Computed values

monoclinic Au1 In4 Pd2 (C2/m, monoclinic) by MACE-MPA-0 (machine-learned potential) → bulk modulus 67 GPa
orthorhombic B2 Ca1 S4 (Cccm, orthorhombic) by SevenNet-0 (machine-learned potential) → bulk modulus 41 GPa
tetragonal Ag1 Ba2 O4 (I4/mmm, tetragonal) by SevenNet-l3i5 (machine-learned potential) → bulk modulus 76 GPa
trigonal Al1 Cu1 Ni1 Zr1 (P-3m1, trigonal) by PET-OMat-S (machine-learned potential) → bulk modulus 133 GPa
trigonal Au1 Co1 Cu1 Sn1 (P3m1, trigonal) by PET-OMat-S (machine-learned potential) → bulk modulus 98 GPa
tetragonal Al8 Ni1 Zr2 (P4/mmm, tetragonal) by EAM (force field) → bulk modulus 59 GPa
Lu4SnC2Bi (P-6m2) by DFT-HSE06 → bulk modulus 90 GPa
tetragonal Hg3 Se4 Zn1 (I-42m, tetragonal) by SevenNet-0 (machine-learned potential) → bulk modulus 44 GPa